First-principles data

[mBJ] KNaO6Sb2 (space group R-3): calculated mBJ band gap = 4.88 eV